DFT results

Q: What does PET-OMat-S (machine-learned potential) give for LaY in R3̄m?
A: The C44 is 21.38 GPa, the VRH Poisson's ratio is 0.216, the longitudinal wave speed c_L in a polycrystal is 3.245 km/s, the aggregate shear-wave velocity V_S is 1.952 km/s and the elastic Debye temperature θ_D is 197.5 K.

Q: What does GGA-PBEsol give for Ag2Mg2CO in R3m?
A: The atomic volume is 15 Å3/atom.

Task: estimate the PET-OMAD-S (machine-learned potential) result for Hg6ZnSeTe6 in R3m (+2% biaxial strain in the (0001) plane, other dimensions held).
Answer: strain-induced change in total energy 7.603 meV/atom and average in-plane stress (tensile positive) 1.758 GPa

Q: What does WC give for ZrBeSi in P6₃/mmc ((101̄0) biaxial strain, ε = -1.5%)?
A: The strain-induced change in total energy is 6.714 meV/atom and the average in-plane stress (tensile positive) is -4.977 GPa.

Task: estimate the GGA-PBEsol result for ordered Au₃Sn₀.₅Ge₀.₅ in Pmm2.
Answer: maximum first-shell bond length around tin 2.967 Å

Q: What does GFN1-xTB (tight binding) give for ordered In₀.₇₅Ga₀.₂₅N in Pm ((001) biaxial strain, ε = -1.5%)?
A: The atomic volume is 16 Å3/atom.

Task: estimate the LDA result for GeSi3 in Pmn21.
Answer: atomic volume 20 Å3/atom

Q: What does rigid-ion Morse (force field) give for GeTi₂O₆ in C222?
A: The arithmetic mean of the Voigt and Reuss shear moduli is 18.61 GPa, the isotropic Young's modulus in the Voigt–Reuss–Hill (VRH) scheme is 52.49 GPa, the VRH Poisson's ratio is 0.410, the longitudinal wave speed c_L in a polycrystal is 6.814 km/s, the aggregate shear-wave velocity V_S is 2.655 km/s and the elastic Debye temperature θ_D is 338.9 K.

Task: estimate the r²SCAN result for V₂CSi in R3̄m (lattice parameters set to Ta₂CSi values).
Answer: density of states within about 0.2 eV of the Fermi energy 1.088 states/eV per atom and mean magnitude of the group velocity on the Fermi surface 2.817 10⁵ m/s

Q: What does GGA-PBEsol give for TiW in P2₁/m ((001) biaxial strain, ε = +1%)?
A: The atomic volume is 16 Å3/atom.

Task: estimate the GGA-PBEsol result for CoPt2Ni in I-4m2.
Answer: formation enthalpy -0.1 eV per atom

Q: What does GGA-PBE give for an atomically thin sheet of CaSnO₂?
A: The electron affinity is 2.0 eV.